{"compound": "Si", "system": "gold substitutional neighboring a carbon interstitial defect, charge 0, spin 3/2, about Cs symmetry, nucleus: Si with 3 Si at 2.38 to 2.39 Å and 1 Au at 2.53 Å, 5.66 Å from the atom with the most spin", "method": "r2SCAN on HSE06 geometries", "remark": "a state with opposed spins is lower; the ground state is unsure; rough, as it's sensitive to the k-mesh; the isotropic part lacks core polarization", "²⁹Si isotropic hf coupling (Axx + Ayy + Azz)/3 [MHz]": -12.0, "axial component b of the ²⁹Si hyperfine tensor (A∥ = a + 2b) [MHz]": -2.14}